First-principles data

At the MACE-MPA-0 (machine-learned potential) level, Sc2S2Te (space group Immm) shows a shear modulus (VRH average) of 30.25 GPa, an E_Hill of 73.44 GPa, an isotropic Poisson ratio (VRH) of 0.214, a polycrystalline longitudinal sound velocity of 4.751 km s⁻¹, an isotropic aggregate VS of 2.866 km s⁻¹ and a Debye temperature (elastic) of 321.0 K.